Crystal; Symmetry; Method; Result
Cr1 Fe1 Nb1 Ta1; P4mm; r²SCAN; "net magnetization 0.21 T; DOS spin polarization at E_F 6 %"
In1 Ir1 O4; P2_1/c; r²SCAN; "In 5s projected DOS at the Fermi level (states/eV per In atom) 0.011; In 5p projected DOS at the Fermi level (states/eV per In atom) 0.014; Ir 5d projected DOS at the Fermi level (states/eV per Ir atom) 0.46; O 2p projected DOS at the Fermi level (states/eV per O atom) 0.11"
Ba2 Ga1 S5 Sc1; Cmc2_1; r²SCAN+rVV10; "5p-projected electron count per Ba site in the occupied bands 6.0; occupied Ba 5p band centre relative to the VBM -11.60 eV; 3d-projected electron count per Sc site in the occupied bands 1.6; 4s-projected electron count per Ga site in the occupied bands 1.0; occupied Ga 4s band centre relative to the VBM -7.30 eV; 4p-projected electron count per Ga site in the occupied bands 1.7"
Br8 In1 K3 Tl4; R-3m; r²SCAN+rVV10; "m_h* (ab plane) 0.38 mₑ; hole eff. mass (c direction) 0.36 mₑ"